First-principles data

r2SCAN on HSE06 geometries gives the Hf(Al)–O(N) pair in AlN (aluminium nitride) (charge +1, spin 1/2, about C1 symmetry, nucleus: Al with 4 N at 1.88 to 1.90 Å, 5.28 Å from the atom with the most spin) (remark: the isotropic part lacks core polarization) an isotropic ²⁷Al HFCC of 29.1 MHz and a ²⁷Al anisotropic hyperfine constant b (A∥ = a + 2b) of 1.52 MHz.
HSE predicts that the Cl(O)–Zr(Al) pair in sapphire (aluminum(III) oxide) (charge +1, spin 1/2, about C1 symmetry, nucleus: Al with 6 O at 1.84 to 2.00 Å, 3.46 Å from the atom with the most spin) (remark: the isotropic part lacks core polarization) has an isotropic ²⁷Al HFCC of 21.8 MHz and a ²⁷Al anisotropic hyperfine constant b (A∥ = a + 2b) of 1.38 MHz.